Computed values

| Compound | Symmetry | Method | Interband ε$_2$ averaged over 800–2500 nm |
|---|---|---|---|
| AlAu$_4$Ge$_3$La$_2$ | P-4m2 | DFT (r2SCAN) | 27 |
| CoNb$_2$Ni$_3$ | P6$_3$/mmc | DFT (r2SCAN) | 68 |
| AmCuOSe | P4/nmm | DFT (r2SCAN) | 5.3 |
| PtRu$_5$Sc$_6$ | Cmmm | DFT (r2SCAN) | 15 |
| Y2PdSe | Cmcm | DFT (r2SCAN) | 23 |
| BiInPt$_6$ | P4/mmm | DFT (r2SCAN) | 28 |
| Cu$_2$Ge$_4$NbTi | P4mm | DFT (r2SCAN) | 31 |
| Ba3Ga4Ge2 | C2/m | DFT (r2SCAN) | 13 |
| Ti2Ga | P63/mmc | DFT (r2SCAN) | 32 |
| Sc6Ni5Ge | Cmmm | DFT (r2SCAN) | 22 |
| La5RuIr2 | Cm | DFT (r2SCAN) | 32 |
| LaNRuSi | P4/nmm | DFT (r2SCAN) | 23 |